Task: estimate the WC result for Mg7Se6Te (R3m).
Answer: mh* (harmonic average over directions) 0.504 m_e

Q: What does DFT (PBEsol) give for trigonal Zn₅CdSe₄Te₂ (P31m) (ε_biax = +0.8% in the (0001) plane)?
A: The mh* (harmonic average over directions) is 0.221 m_e, the E_strained − E_unstrained is 0.946 meV per atom and the mean in-plane stress (negative in compression) is 0.886 GPa.

Task: estimate the PBEsol+U result for orthorhombic calcium magnesium oxide CaMgO₂ (Pmmn).
Answer: mh* (harmonic average over directions) 0.879 m_e

Task: estimate the TASK result for orthorhombic NaAs₃O₄I₂ (Amm2) (4 GPa).
Answer: mh* (harmonic average over directions) 0.515 m_e

Task: estimate the DFT-LDA result for triclinic C₁₀H₁₄O₄Pt (P1̄) (6 GPa) (remark: doubtful).
Answer: mh* (harmonic average over directions) 1.350 m_e

Task: estimate the r2SCAN+rVV10 result for trigonal Mg₃Cd₃S₂Se₄ (P3m1) (under uniaxial strain of -3% in the [112̄0] direction).
Answer: mh* (harmonic average over directions) 0.504 m_e

Q: What does r2SCAN+D3(BJ) give for triclinic hafnium platinum sulfide HfPtS₄ (P1) (1.5 GPa) (remark: doubtful)?
A: The mh* (harmonic average over directions) is 0.969 m_e.

Q: What does rVV10 give for C10H8Br2F2N2Pd (P-1) (remark: doubtful)?
A: The mh* (harmonic average over directions) is 3.289 m_e.

Task: estimate the DFT (PBEsol) result for Ba2GaNbO6 (P4/mmm) (-1.6% uniaxial strain along [100]) (remark: doubtful).
Answer: mh* (harmonic average over directions) 1.447 m_e

Task: estimate the DFT (PBEsol) result for orthorhombic TiSSe (I2₁2₁2₁) (under uniaxial strain of -1% in the [010] direction).
Answer: mh* (harmonic average over directions) 0.757 m_e, E_strained − E_unstrained 0.257 meV per atom and uniaxial normal stress (compression negative) -0.165 GPa

Task: estimate the DFT-LDA result for monoclinic strontium calcium tin oxide Sr₂CaSn₃O₉ (Pm).
Answer: mh* (harmonic average over directions) 2.453 m_e

Task: estimate the GLLB-SC result for GaAlSe3 (Cmc21).
Answer: mh* (harmonic average over directions) 0.745 m_e

Q: What does r2SCAN+rVV10 give for Al4B3P7 (Imm2)?
A: The mh* (harmonic average over directions) is 0.318 m_e.

Q: What does MS-PBEl give for LaScGeN2O2 (P3m1) (remark: doubtful)?
A: The mh* (harmonic average over directions) is 1.570 m_e.

Q: What does vdW-DF2 give for rhombohedral lanthanum yttrium hafnium oxide LaY₃Hf₄O₁₄ (R3̄m) (remark: doubtful)?
A: The mh* (harmonic average over directions) is 0.866 m_e.

Q: What does DFT-LDA give for Sr3SiO (Pnma) (+6.75% shear strain between [010] and [001]) (remark: doubtful: the gap is so narrow that the bands may be inverted)?
A: The mh* (harmonic average over directions) is 0.141 m_e.